DFT results

## 3C-SiC in F-43m, Al<sub>C</sub> center
DD-RSH-CAM results
remark: this method missed its lab check
ε(4+/3+) − E<sub>v</sub>: 0.49 eV
E<sub>c</sub> − ε(4+/3+): 1.95 eV
ε(1+/0) − E<sub>v</sub>: 1.48 eV
E<sub>c</sub> − ε(1+/0): 0.96 eV
ε(0/1-) − E<sub>v</sub>: 1.94 eV
E<sub>c</sub> − ε(0/1-): 0.51 eV
lab value: SiC (3C, F-43m): defect level above the valence band 250 meV (for Al, 298 K, acceptor)

## V_O in a-Ga-Zn-O (Ga:Zn = 1:2), 156-atom sample no. 7
HISS + transition-state theory with r²SCAN prefactors results
remark: a learned potential made the glass; not checked against measurements; corrected for the glass's own relaxation
log D (base 10, D in cm²/s) for the +2 charge state at 100 °C: -21.9
log D (base 10, D in cm²/s) for the +2 charge state at 200 °C: -17.4
log D (base 10, D in cm²/s) for the +2 charge state at 300 °C: -14.5
log D (base 10, D in cm²/s) for the +2 charge state at 400 °C: -12.5

## gaseous SiCl2(SMe)⁻, singlet, anion of: dichloro(methanethiolato)silicon
ωB97X-D3(BJ) results
Hirshfeld charge q(Si): -0.07 e
Hirshfeld (stockholder) charge of each Cl atom: -0.31 e
Hirshfeld charge on the methanethiolato ligand: -0.32 e

## freestanding (001)-oriented monoclinic HfO<sub>2</sub> (P21/c) thin film with a thickness of 6 cation layers, at -1.5% biaxial strain, bare
PBEsol on r²SCAN+rVV10 geometries results
remark: not checked against measurements
surface energy γ (mean of both faces, relative to the equally strained crystal): 1.64 J m⁻²
energy difference ΔE relative to the undeformed monoclinic (P21/c) bulk crystal: 457.7 meV per cation
energy of the corresponding bulk at the same strain with respect to unstrained monoclinic (P21/c) bulk: 22.1 meV per cation
magnitude of the vacuum potential step across the slab: 0.00 eV